Simulation summary

Task: estimate the r2SCAN+rVV10 result for RbAuNpSe3 (rubidium gold neptunium selenide) [Cmcm].
Answer: minimum Au–Se interatomic distance 2.55 Å, minimum Np–Se interatomic distance 2.85 Å and minimum Rb–Se interatomic distance 3.43 Å

Q: What does r2SCAN+U give for AgCuRuO4 [Imma]?
A: The minimum Cu–O interatomic distance is 1.97 Å, the minimum Ru–O interatomic distance is 1.97 Å and the minimum Ag–O interatomic distance is 2.22 Å.

Q: What does r2SCAN+U give for AcNiRuO6 (actinium nickel ruthenium oxide) [P312]?
A: The minimum Ni–O interatomic distance is 1.87 Å, the minimum Ru–O interatomic distance is 1.94 Å and the minimum Ac–O interatomic distance is 2.50 Å.

Q: What does r2SCAN give for Ba4Zn2Ga3 intermetallic [C2/m]?
A: The minimum Zn–Ga interatomic distance is 2.62 Å, the Ga–Ga nearest-neighbor distance is 2.64 Å and the minimum Ba–Zn interatomic distance is 3.42 Å.

Q: What does r2SCAN+rVV10 give for C16H16BrNO2 [P-1]?
A: The minimum C–H interatomic distance is 1.08 Å, the C–C nearest-neighbor distance is 1.33 Å, the minimum C–O interatomic distance is 1.37 Å, the minimum C–N interatomic distance is 1.45 Å and the minimum C–Br interatomic distance is 1.99 Å.

Task: estimate the r2SCAN result for MgCu8Sn3 [P3m1].
Answer: Cu–Cu nearest-neighbor distance 2.49 Å, minimum Cu–Sn interatomic distance 2.79 Å and minimum Mg–Cu interatomic distance 2.85 Å

Q: What does r2SCAN+rVV10 give for Hg4TeSe2S [I-42m]?
A: The minimum Hg–S interatomic distance is 2.56 Å, the minimum Hg–Se interatomic distance is 2.67 Å and the minimum Hg–Te interatomic distance is 2.80 Å.

Q: What does r2SCAN give for La3Cu2Sn3 [Cmcm]?
A: The minimum Cu–Sn interatomic distance is 2.67 Å, the minimum La–Sn interatomic distance is 3.27 Å and the minimum La–Cu interatomic distance is 3.29 Å.

Task: estimate the r2SCAN result for La5Zn4Ga intermetallic [P4/mmm].
Answer: minimum La–Zn interatomic distance 3.24 Å and minimum La–Ga interatomic distance 3.26 Å

Q: What does r2SCAN give for EuGdAlO4 (europium gadolinium aluminum oxide) [I4mm]?
A: The minimum Al–O interatomic distance is 1.85 Å, the minimum Gd–O interatomic distance is 2.32 Å and the minimum Eu–O interatomic distance is 2.36 Å.

Task: estimate the r2SCAN result for Y2Pt4Zn5 intermetallic [Fmmm].
Answer: minimum Pt–Zn interatomic distance 2.54 Å and minimum Y–Pt interatomic distance 3.01 Å

Q: What does r2SCAN give for CaMg2Au4 intermetallic [I4/mmm]?
A: The Mg–Mg nearest-neighbor distance is 2.80 Å, the Au–Au nearest-neighbor distance is 2.81 Å and the minimum Ca–Au interatomic distance is 2.97 Å.

Q: What does r2SCAN give for Ni4Cu2Si7 (nickel copper silicide) [C2/m]?
A: The minimum Ni–Si interatomic distance is 2.25 Å and the minimum Cu–Si interatomic distance is 2.38 Å.

Task: estimate the r2SCAN result for LiYCr2O8 (lithium yttrium chromium oxide) [I-4m2].
Answer: minimum Cr–O interatomic distance 1.63 Å, minimum Y–O interatomic distance 2.28 Å and minimum Li–O interatomic distance 2.29 Å

Task: estimate the r2SCAN result for Ag2In4Ga intermetallic [C2/m].
Answer: minimum Ag–Ga interatomic distance 2.79 Å, minimum In–Ga interatomic distance 2.86 Å and minimum Ag–In interatomic distance 2.87 Å

Task: estimate the r2SCAN+rVV10 result for Cs6Br2Cl3F [C2/m].
Answer: minimum Cs–F interatomic distance 3.12 Å, minimum Cs–Cl interatomic distance 3.38 Å and minimum Cs–Br interatomic distance 3.48 Å

Task: estimate the r2SCAN result for LaPdSn3 intermetallic [I4mm].
Answer: minimum Pd–Sn interatomic distance 2.58 Å and minimum La–Sn interatomic distance 3.54 Å

Q: What does r2SCAN give for La4Rh7P6 (lanthanum rhodium phosphide) [Im-3m]?
A: The minimum Rh–P interatomic distance is 2.52 Å and the minimum La–Rh interatomic distance is 2.99 Å.

Task: estimate the r2SCAN result for ZnAl5S8 [F-43m].
Answer: minimum Al–S interatomic distance 2.30 Å and minimum Zn–S interatomic distance 2.32 Å

Task: estimate the r2SCAN result for manganese (Mn) [Cmcm].
Answer: Mn–Mn nearest-neighbor distance 2.62 Å

Task: estimate the r2SCAN result for Zr2Pt3Si4 [Cmce].
Answer: minimum Pt–Si interatomic distance 2.40 Å and minimum Zr–Si interatomic distance 2.88 Å

Q: What does r2SCAN give for CrRu5Ga4 intermetallic [P4/mmm]?
A: The minimum Ru–Ga interatomic distance is 2.57 Å and the minimum Cr–Ru interatomic distance is 2.58 Å.

Task: estimate the r2SCAN result for Tl2HgF4 (thallium mercury fluoride) [Cmmm].
Answer: minimum Hg–F interatomic distance 2.25 Å and minimum Tl–F interatomic distance 2.73 Å

Q: What does r2SCAN+rVV10 give for C28H28N4O2S2 [P-1]?
A: The minimum H–N interatomic distance is 1.04 Å, the minimum C–H interatomic distance is 1.08 Å, the minimum C–O interatomic distance is 1.33 Å, the C–C nearest-neighbor distance is 1.34 Å, the minimum C–N interatomic distance is 1.34 Å and the minimum C–S interatomic distance is 1.68 Å.

Q: What does r2SCAN give for Na9Sn4 intermetallic [P6_3/mmc]?
A: The Sn–Sn nearest-neighbor distance is 2.81 Å, the minimum Na–Sn interatomic distance is 3.13 Å and the Na–Na nearest-neighbor distance is 3.19 Å.

Task: estimate the r2SCAN result for AgCu2SnSe4 (silver copper tin selenide) [I-42m].
Answer: minimum Cu–Se interatomic distance 2.40 Å, minimum Sn–Se interatomic distance 2.58 Å and minimum Ag–Se interatomic distance 2.61 Å

Task: estimate the r2SCAN+rVV10 result for Na4PuSb3Te8 [R-3m].
Answer: minimum Sb–Te interatomic distance 3.09 Å, minimum Pu–Te interatomic distance 3.13 Å and minimum Na–Te interatomic distance 3.19 Å

Q: What does r2SCAN give for LaPd2CuGa2 intermetallic [Cmmm]?
A: The minimum Cu–Ga interatomic distance is 2.48 Å, the minimum Pd–Ga interatomic distance is 2.60 Å and the minimum La–Ga interatomic distance is 3.21 Å.

Task: estimate the r2SCAN+rVV10 result for arsenic monoselenide (AsSe) [Pmma].
Answer: minimum As–Se interatomic distance 2.41 Å

Q: What does r2SCAN give for Ni4AuZn5 intermetallic [P4/mmm]?
A: The minimum Ni–Zn interatomic distance is 2.48 Å and the Au–Au nearest-neighbor distance is 2.73 Å.

Task: estimate the r2SCAN result for FeB-type LaCu.
Answer: Cu–Cu nearest-neighbor distance 2.59 Å and minimum La–Cu interatomic distance 2.93 Å

Task: estimate the r2SCAN result for CsNaU2O7 (cesium sodium uranium oxide) [P4/mmm].
Answer: minimum U–O interatomic distance 1.88 Å, minimum Na–O interatomic distance 2.85 Å and minimum Cs–O interatomic distance 3.35 Å